{"formula": "FeMnS2", "sg": "P-4m2, no. 115", "xc": "TM", "remark": "doubtful: the average over energy may be far from the value at the Fermi level itself, and can even change the other way", "D(E) averaged from about 0.2 eV below to about 0.2 eV above E_F [states/eV per atom]": 0.298}
{"formula": "Mn3Zr3Ge2Si(10-10) surface", "sg": "P-62m, no. 189", "case": "11.3 Å thick film", "xc": "HSEsol", "D(E) averaged from about 0.2 eV below to about 0.2 eV above E_F [states/eV per atom]": 0.286, "spin polarization around the Fermi energy [%]": -21.03, "maximum spin magnetic moment on a single atom [Bohr magnetons]": 3.791}
{"formula": "Co2Ge (dicobalt germanide)", "case": "(100) film, about 7 Å thick, with iridium in place of the outermost cobalt", "xc": "HISS", "D(E) averaged from about 0.2 eV below to about 0.2 eV above E_F [states/eV per atom]": 0.177, "spin polarization around the Fermi energy [%]": 38.33, "maximum spin magnetic moment on a single atom [Bohr magnetons]": 1.916}
{"formula": "Rb2WBr6", "sg": "Fm-3m", "xc": "r2SCAN+SOC", "D(E) averaged from about 0.2 eV below to about 0.2 eV above E_F [states/eV per atom]": 0.972}
{"formula": "CoZr3Ge2(100) surface", "sg": "Pnma, no. 62", "case": "16.0 Å thick film", "xc": "PBEsol", "D(E) averaged from about 0.2 eV below to about 0.2 eV above E_F [states/eV per atom]": 0.750}
{"formula": "Ga4Sr3(010) surface", "sg": "Immm, no. 71", "case": "11.8 Å thick film", "xc": "r2SCAN", "D(E) averaged from about 0.2 eV below to about 0.2 eV above E_F [states/eV per atom]": 0.682}
{"formula": "Ag3PtMg2O6", "case": "(010) film, approximately 14 Å in thickness, {11-20}-oriented in the parent hexagonal frame, strontium in place of the outermost magnesium", "xc": "HISS", "D(E) averaged from about 0.2 eV below to about 0.2 eV above E_F [states/eV per atom]": 0.339}
{"formula": "In2Pd(100) surface", "sg": "I4/mcm, no. 140", "case": "13.1 Å thick film", "xc": "HSE06", "D(E) averaged from about 0.2 eV below to about 0.2 eV above E_F [states/eV per atom]": 0.338}
{"formula": "ordered ScSe0.8S0.2(010) surface", "sg": "Immm, no. 71", "case": "10.7 Å thick film", "xc": "r2SCAN", "D(E) averaged from about 0.2 eV below to about 0.2 eV above E_F [states/eV per atom]": 0.656}
{"formula": "Al2Pt3(10-10) surface", "sg": "P6_3/mmc, no. 194", "case": "9.3 Å thick film", "xc": "r2SCAN", "D(E) averaged from about 0.2 eV below to about 0.2 eV above E_F [states/eV per atom]": 0.314}
{"formula": "NiZrSi2(001) surface", "sg": "Cmcm, no. 63", "case": "13.4 Å thick film", "xc": "PBEsol", "D(E) averaged from about 0.2 eV below to about 0.2 eV above E_F [states/eV per atom]": 0.329}
{"formula": "LaAg2Al2", "sg": "P4/nmm", "case": "(100) surface, 13.2 Å film", "xc": "HSE06", "D(E) averaged from about 0.2 eV below to about 0.2 eV above E_F [states/eV per atom]": 0.568}